Calculated properties

Mn2TiS4 in C2/m, no. 12, (010) surface, 6.6 Å slab
functional: r²SCAN
remark: doubtful
electron affinity: 4.84 eV